DFT results

SiO₂ with an amorphous structure, reaction Si-O + HF → Si-F + H-O of one molecule with one Si-O bond, one representative site, d(Si–O) = 1.63 Å, ∠Si–O–Si = 128°, attacked Si bound to 4 O, leaving O to 2 Si
functional: rev-vdW-DF2 on r²SCAN+rVV10 geometries
remark: barely checked against measurements; a learned potential made the glass; probably about 0.2 eV too low, to judge by coupled cluster on molecules
energy of the transition state with respect to the separated reactants (free molecule and glass): 0.86 eV
activation energy Ea from the lowest-energy pre-reaction state at the bond: 1.21 eV